When Co2IrPd6Pt (space group P4/nmm) is calculated with r2SCAN meta-GGA, the magnetic moment per atom is 0.00 μB per atom.
We ran r2SCAN meta-GGA on scandium platinum silicide (Sc3Pt7Si4) (space group C2/m, #12) and found that its magnetic moment per atom is 0.00 μB per atom.
When NaSr2Y(CN2)4 (space group P-1) is calculated with r2SCAN meta-GGA, the magnetic moment per atom is 0.00 μB per atom.
When Al13TiO7N9 (space group Pm, #6) is calculated with r2SCAN meta-GGA, the magnetic moment per atom is 0.00 μB per atom.
When Ca3MgCdO5 (space group P1) is calculated with r2SCAN meta-GGA, the magnetic moment per atom is 0.00 μB per atom.
We ran r2SCAN meta-GGA on zinc beryllium sulfide (ZnBeS2) (space group Pmc2_1, #26) and found that its magnetic moment per atom is 0.00 μB per atom.
When calcium bismuth oxide (CaBi2O6) (space group P-31m, #162) is calculated with r2SCAN meta-GGA, the magnetic moment per atom is 0.00 μB per atom.
When Ti3Tc2Ru (space group Cmmm) is calculated with r2SCAN meta-GGA, the magnetic moment per atom is 0.00 μB per atom.
We ran r2SCAN meta-GGA on Ga23Ge2As23 (space group P3m1, #156) and found that its magnetic moment per atom is 0.00 μB per atom.
When lanthanum yttrium sulfide (LaY2S4) (space group R-3m, #166) is calculated with r2SCAN+rVV10, the magnetic moment per atom is 0.00 μB per atom.
When Sr3Cu2Al2O5Se2 (space group I4/mmm, #139) is calculated with r2SCAN meta-GGA, the magnetic moment per atom is 0.00 μB per atom.
When RbY3(CN2)5 (space group Pnna, #52) is calculated with r2SCAN meta-GGA, the magnetic moment per atom is 0.00 μB per atom.
We ran HSE06+D3 on SiSe2 (space group C2/c) and found that its magnetic moment per atom is 0.00 μB per atom.
When rubidium copper hafnium telluride (Rb2Cu2HfTe4) (space group P4_2/mcm, #132) is calculated with r2SCAN meta-GGA, the magnetic moment per atom is 0.00 μB per atom.
We ran r2SCAN meta-GGA on the Sc-Ni compound Sc3Ni (space group Cmcm, #63) (remark: the magnetic order is undecided) and found that its magnetic moment per atom is 0.25 μB per atom.
We ran r2SCAN meta-GGA on the Mg-Ni-Pd-In compound MgNiPdIn (space group F-43m, #216) and found that its magnetic moment per atom is 0.00 μB per atom.